{"formula": "GaSb", "sg": "F4̄3m, #216", "case": "magnesium on the gallium sublattice at the Sb-core 90° Shockley partial dislocation, Burgers vector 1/6⟨112⟩, line along ⟨110⟩, glide plane (111), core structure: glide set, with the double-period reconstruction, one defect per 17.3 Å of line", "xc": "HSE06 on r2SCAN geometries", "remark": "the same calculation in r2SCAN missed its lab check in Si; includes the potential of a charged line, which depends on the cell; an electronic state is unsure", "defect–dislocation binding energy for q = -1, positive for attraction [eV]": 0.64}
{"formula": "SiC", "sg": "P6₃mc, #186", "case": "Cl substituting for C at the 90° C-core basal Shockley partial, 4H polytype, Burgers vector 1/3⟨1-100⟩, line along ⟨11-20⟩, glide plane (0001), core structure: glide set, with the single-period reconstruction, one defect per 12.3 Å of line", "xc": "dielectric-dependent r2SCAN hybrid on r2SCAN geometries", "remark": "the same calculation in r2SCAN missed its lab check in Si; the clean core has a lower form, which was corrected for", "segregation energy from the bulk (charge state +3) to the dislocation core (charge state +1), Fermi level at mid-gap, sign chosen so that positive means attraction [eV]": 3.16}
{"formula": "Ge", "sg": "Fd3̄m, #227", "case": "interstitial nickel atom at a 90° Shockley partial dislocation, Burgers vector 1/6⟨112⟩, line along ⟨110⟩, glide plane (111), core structure: glide set, with the double-period reconstruction, one defect per 16.1 Å of line", "xc": "dielectric-dependent r2SCAN hybrid on r2SCAN geometries", "remark": "the same calculation in r2SCAN missed its lab check in Si; an electronic state is unsure", "defect–dislocation binding energy for q = 0, positive for attraction [eV]": 0.68}
{"formula": "ZnSe", "sg": "F4̄3m, #216", "case": "V_Zn at the Se core of the 30° Shockley partial dislocation, Burgers vector 1/6⟨112⟩, line along ⟨110⟩, glide plane (111), lowest core structure found, one defect per 16.0 Å of line", "xc": "DFT (r2SCAN)", "remark": "this method missed its lab check in Si; the core shifts or is rebuilt, so it depends on the defects' spacing", "segregation energy from the bulk (charge state -2) to the dislocation core (charge state 0), Fermi level at mid-gap, sign chosen so that positive means attraction [eV]": 0.48, "defect–dislocation binding energy for q = 0, positive for attraction [eV]": 1.73, "defect–dislocation binding energy for q = -1, positive for attraction [eV]": 0.23, "defect–dislocation binding energy for q = -2, positive for attraction [eV]": -0.36}
{"formula": "InP", "sg": "F4̄3m, #216", "case": "interstitial lithium at the 90° Shockley partial with an indium core, Burgers vector 1/6⟨112⟩, line along ⟨110⟩, glide plane (111), core structure: glide set, with the double-period reconstruction, one defect per 16.7 Å of line", "xc": "HSE06 on r2SCAN geometries", "remark": "the same calculation in r2SCAN missed its lab check in Si; includes the potential of a charged line, which depends on the cell", "Eb to the dislocation (Eb > 0 attractive), EF − E_VBM = 0.82 eV [eV]": 0.37, "Eb to the dislocation (Eb > 0 attractive), EF − E_VBM = 1.35 eV [eV]": 0.37}
{"formula": "GaAs", "sg": "F4̄3m, #216", "case": "Ga-site Be impurity at the Lomer edge dislocation with As core, Burgers vector 1/2⟨110⟩, line along ⟨110⟩, glide plane (001), core structure: 5/7 ring, one defect per 16.0 Å of line", "xc": "DFT (r2SCAN)", "remark": "this method missed its lab check in Si; the clean dislocation would itself be charged; includes the potential of a charged line, which depends on the cell; the crystal between the cell's cores is strongly sheared", "defect–dislocation binding energy for q = -1, positive for attraction [eV]": 0.54}
{"formula": "Si", "sg": "Fd-3m", "case": "interstitial Zr at the Frank partial of interstitial type, Burgers vector 1/3⟨111⟩, line along ⟨110⟩, fault plane (111), core structure: 5/7 ring, with every atom fourfold, one defect per 15.4 Å of line", "xc": "DFT (r2SCAN)", "remark": "this method missed its lab check", "segregation energy from the bulk (charge state +1) to the dislocation core (charge state 0), Fermi level at mid-gap, sign chosen so that positive means attraction [eV]": 1.77, "defect–dislocation binding energy for q = +1, positive for attraction [eV]": 1.63, "defect–dislocation binding energy for q = 0, positive for attraction [eV]": 2.02}
{"formula": "C", "sg": "Fd-3m", "case": "W on C's site at the 30° Shockley partial, Burgers vector 1/6⟨112⟩, line along ⟨110⟩, glide plane (111), core structure: glide set, with its core atoms paired along the line, one defect per 10.1 Å of line", "xc": "HSE06 on r2SCAN geometries", "remark": "the same calculation in r2SCAN missed its lab check in Si", "Eb to the dislocation (Eb > 0 attractive), EF − E_VBM = 0.07 eV [eV]": 4.25, "Eb to the dislocation (Eb > 0 attractive), EF − E_VBM = 5.13 eV [eV]": 8.74}
{"formula": "BP", "sg": "F-43m", "case": "Ge on P's site at the B core of the 30° Shockley partial, Burgers vector 1/6⟨112⟩, line along ⟨110⟩, glide plane (111), core structure: glide set, with its core atoms paired along the line, one defect per 12.8 Å of line", "xc": "DFT (r2SCAN)", "remark": "this method missed its lab check in Si; includes the potential of a charged line, which depends on the cell", "defect–dislocation binding energy for q = -1, positive for attraction [eV]": 0.15}
{"formula": "Pt", "sg": "Fm3̄m, #225", "case": "gold replacing platinum at the 60-degree (1/2)⟨110⟩ dislocation, Burgers vector 1/2⟨110⟩, line along ⟨110⟩, glide plane (111), one defect per 8.3 Å of line", "xc": "r2SCAN on PBEsol geometries", "remark": "this method missed its lab check in other metals", "Eb to the dislocation, positive if attractive [eV]": 0.27}
{"formula": "AlN", "sg": "P63mc", "case": "Co on Al's site at the threading edge (a-type) dislocation, Burgers vector 1/3⟨11-20⟩, line along [0001], glide plane (1-100), core structure: 4 ring, one defect per 10.0 Å of line", "xc": "DFT (r2SCAN)", "remark": "this method missed its lab check in Si; the clean core has a lower form, which was corrected for", "Eb to the dislocation (Eb > 0 attractive), EF − E_VBM = 0.56 eV [eV]": 1.50, "Eb to the dislocation (Eb > 0 attractive), EF − E_VBM = 3.09 eV [eV]": 1.32}
{"formula": "Au", "sg": "Fm3̄m, #225", "case": "zirconium replacing gold at the 60-degree (1/2)⟨110⟩ dislocation, Burgers vector 1/2⟨110⟩, line along ⟨110⟩, glide plane (111), one defect per 8.7 Å of line", "xc": "r2SCAN on PBEsol geometries", "remark": "this method missed its lab check in other metals", "Eb to the dislocation, positive if attractive [eV]": 0.00}
{"formula": "ZnS", "sg": "F4̄3m, #216", "case": "N substituting for S at the S core of a 30° Shockley partial, Burgers vector 1/6⟨112⟩, line along ⟨110⟩, glide plane (111), core structure: glide set, unreconstructed, one defect per 15.2 Å of line", "xc": "DFT (r2SCAN)", "remark": "this method missed its lab check in Si", "defect–dislocation binding energy for q = 0, positive for attraction [eV]": 1.02}
{"formula": "BAs", "sg": "F4̄3m, #216", "case": "interstitial oxygen at the 90° Shockley partial with an boron core, Burgers vector 1/6⟨112⟩, line along ⟨110⟩, glide plane (111), core structure: glide set, with the double-period reconstruction, one defect per 13.5 Å of line", "xc": "HSE06 on r2SCAN geometries", "remark": "the same calculation in r2SCAN missed its lab check in Si", "Eb to the dislocation (Eb > 0 attractive), EF − E_VBM = 0.13 eV [eV]": 2.34, "Eb to the dislocation (Eb > 0 attractive), EF − E_VBM = 0.98 eV [eV]": 2.34}
{"formula": "GaP", "sg": "F4̄3m, #216", "case": "silicon on the phosphorus sublattice at the Ga-core 90° Shockley partial dislocation, Burgers vector 1/6⟨112⟩, line along ⟨110⟩, glide plane (111), core structure: glide set, with the double-period reconstruction, one defect per 15.4 Å of line", "xc": "DFT (r2SCAN)", "remark": "this method missed its lab check in Si; includes the potential of a charged line, which depends on the cell", "defect–dislocation binding energy for q = -1, positive for attraction [eV]": 0.22}
{"formula": "AlAs", "sg": "F-43m", "case": "Mn on Al's site at the Al core of the perfect 60° dislocation, Burgers vector 1/2⟨110⟩, line along ⟨110⟩, glide plane (111), core structure: glide set, with a 5/7 ring and a single period, one defect per 16.1 Å of line", "xc": "HSE06 on r2SCAN geometries", "remark": "the same calculation in r2SCAN missed its lab check in Si", "defect–dislocation binding energy for q = 0, positive for attraction [eV]": 1.34}
{"formula": "ZnO", "sg": "P6₃mc, #186", "case": "N substituting for O at an a-type threading edge dislocation (TED), Burgers vector 1/3⟨11-20⟩, line along [0001], glide plane (1-100), core structure: 8 ring, one defect per 10.4 Å of line", "xc": "HSE06 on r2SCAN geometries", "remark": "the same calculation in r2SCAN missed its lab check in Si", "segregation energy from the bulk (charge state 0) to the dislocation core (charge state -1), Fermi level at mid-gap, sign chosen so that positive means attraction [eV]": 0.67, "defect–dislocation binding energy for q = +1, positive for attraction [eV]": 1.89, "defect–dislocation binding energy for q = 0, positive for attraction [eV]": 0.43, "defect–dislocation binding energy for q = -1, positive for attraction [eV]": 0.77}
{"formula": "Mo", "sg": "Im3̄m, #229", "case": "Nb_Mo at a ⟨100⟩-type edge dislocation, Burgers vector ⟨100⟩, line along ⟨011⟩, glide plane (011), one defect per 8.9 Å of line", "xc": "RPBE on PBEsol geometries", "remark": "the same calculation in r2SCAN missed its lab check in other metals", "Eb to the dislocation, positive if attractive [eV]": 0.24}
{"formula": "AlSb", "sg": "F4̄3m, #216", "case": "oxygen on the antimony sublattice at the Al-core 90° Shockley partial dislocation, Burgers vector 1/6⟨112⟩, line along ⟨110⟩, glide plane (111), core structure: glide set, with the double-period reconstruction, one defect per 17.5 Å of line", "xc": "DFT (r2SCAN)", "remark": "this method missed its lab check in Si; the core shifts or is rebuilt, so it depends on the defects' spacing", "defect–dislocation binding energy for q = 0, positive for attraction [eV]": 1.13}
{"formula": "W", "sg": "Im3̄m, #229", "case": "N interstitial at a ⟨100⟩ edge dislocation, Burgers vector ⟨100⟩, line along ⟨011⟩, glide plane (011), one defect per 8.9 Å of line", "xc": "DFT (PBEsol)", "remark": "the same calculation in r2SCAN missed its lab check", "Eb to the dislocation, positive if attractive [eV]": 3.20}
{"formula": "BN", "sg": "F4̄3m, #216", "case": "Si_B at the perfect screw dislocation, Burgers vector 1/2⟨110⟩, line along ⟨110⟩, lowest core structure found, one defect per 10.2 Å of line", "xc": "dielectric-dependent r2SCAN hybrid on r2SCAN geometries", "remark": "the same calculation in r2SCAN missed its lab check in Si", "defect–dislocation binding energy for q = +1, positive for attraction [eV]": 1.02}
{"formula": "Nb", "sg": "Im3̄m, #229", "case": "substitutional Ru on the Nb site at the 1/2⟨111⟩ edge dislocation, Burgers vector 1/2⟨111⟩, line along ⟨112⟩, glide plane (110), one defect per 8.0 Å of line", "xc": "DFT (PBEsol)", "remark": "the same calculation in r2SCAN missed its lab check in other metals", "Eb to the dislocation, positive if attractive [eV]": 0.12}